Simulation summary

| compound | case | method | remark | result |
|---|---|---|---|---|
| h-BN | Si_B–Be_B complex, at the measured lattice, charge 0, atom: N with 1 B at 1.40 Å, 1 Be at 1.56 Å and 1 Si at 1.62 Å, 1.6 Å from the defect | DFT-r2SCAN | - | Bader charge of N (ground state) -2.28 e; change in the Bader charge of N (from the perfect crystal) -0.06 e |
| bare (110)-oriented tungsten surface | N atom (bonded to H, C and N, and to W of the surface) of intact adsorbed benzotriazole, θ = 0.88 nm⁻² | r2SCAN on r2SCAN+rVV10 geometries | - | Bader charge of N (ground state) -0.92 e; Bader charge of N (with the core hole, counting its charge) -1.02 e; adsorbate's gain of Bader electrons with the core hole (which overstates the charge transfer) 0.77 |
| La2O3(0001) (hexagonal, hydroxylated, 10.0 OH/nm²) | N atom (in C6H6N; bonded to H and C, and to 2 La of the surface) of the adsorbed product of the step OH* + aniline → NHPh* + H2O, θ = 0.83 nm⁻² | r2SCAN on r2SCAN+rVV10 geometries | one of several forms of this termination; the surface is metastable, as it has a lower form; the product may have lower forms; a little less sure, as it converged slowly | Bader charge of N (with the core hole, counting its charge) -1.28 e; adsorbate's gain of Bader electrons with the core hole (which overstates the charge transfer) 0.20 |
| clean TiN(100) slab | surface N atom (bonded to 5 Ti, and to W of the adsorbate; level with the adsorbate-free surface's top heavy atom) beside the adsorbed product of the step W(NtBu)2(NMe2)2 → W(NtBu)2(NMe2)* + NMe2*, θ = 0.86 nm⁻² | r2SCAN on r2SCAN+rVV10 geometries | the product may have lower forms | Bader charge of N (ground state) -1.81 e; Bader charge of N (with the core hole, counting its charge) -1.51 e |
| bare zinc-blende ZnS(110) | N atom (bonded to 2 C, and to Zn of the surface) of intact adsorbed pyridine, θ = 0.82 nm⁻² | r2SCAN on r2SCAN+rVV10 geometries | less sure, as electrons probably drifted into a level that the hole pulls down | Bader charge of N (with the core hole, counting its charge) -1.22 e; adsorbate's gain of Bader electrons with the core hole (which overstates the charge transfer) 0.29 |
| aluminum nitride (AlN) | Sc_Al–Ge_Al complex, net charge -1 e | DFT-r2SCAN | - | Bader charge of N (one atom 3.4 Å from the defect's centre) -2.29 e; Bader charge of Al (mean over 2 atoms 3.4 Å from the defect's centre) 2.41 e; Bader charge of Al (one atom 3.7 Å from the defect's centre) 2.44 e; Bader charge of N (mean over 2 atoms 4.2 Å from the defect's centre) -2.40 e; Bader charge of N (one atom 5.7 Å from the defect's centre) -2.40 e |
| Si0.5Ge0.5(100)-(2×1):Cl with one Cl per dimer atom | N atom (in C6H16NSi; bonded to 2 C and Si) of reacted SiH3(NiPr2) (split into C6H16ClNSi (with Cl from the slab, with no bond to the surface) and H (on Ge)), θ = 0.82 nm⁻² | r2SCAN on r2SCAN+rVV10 geometries | one random arrangement of the alloy; other products may be lower | Bader charge of N (ground state) -1.56 e; Bader charge of N (with the core hole, counting its charge) -1.34 e; adsorbate's gain of Bader electrons with the core hole (which overstates the charge transfer) 0.12 |
| monoclinic HfO2 | Sn_Hf–N_O complex, charge +1, on the O site with 3 Hf at 2.04 to 2.14 Å, atom: N with 1 O at 1.51 Å, 1 Sn at 2.11 Å and 2 Hf at 2.20 Å, part of the defect | DFT-r2SCAN | - | Bader charge of N (ground state) -0.89 e |
| clean monoclinic ZrO2(-111) slab | N atom (bonded to 2 C and Zr; one of 2 alike) of intact adsorbed Zr(NMe2)4, θ = 0.75 nm⁻² | r2SCAN on r2SCAN+rVV10 geometries | at best metastable, as a reacted form is lower | Bader charge of N (ground state) -1.29 e; Bader charge of N (with the core hole, counting its charge) -1.21 e; adsorbate's gain of Bader electrons with the core hole (which overstates the charge transfer) 0.18; range of the initial-state N 1s shifts over the like atoms (highest less lowest) 0.23 eV |
| gallium nitride (GaN) | Ga_i–In_Ga complex, net charge +1 e | DFT-r2SCAN | - | Bader charge of N (one atom 4.6 Å from the defect's centre) -1.60 e |
| sinoite (Si2N2O) | N_O–C_N complex, net charge +2 e | DFT-r2SCAN | - | Bader charge of N (one atom 0.7 Å from the defect's centre) -1.66 e; Bader charge of Si (one atom 1.7 Å from the defect's centre) 2.95 e; Bader charge of Si (mean over 2 atoms 2.4 Å from the defect's centre) 3.06 e; Bader charge of N (one atom 2.7 Å from the defect's centre) -2.31 e; Bader charge of N (one atom 2.8 Å from the defect's centre) -2.30 e; Bader charge of O (one atom 2.8 Å from the defect's centre) -1.62 e |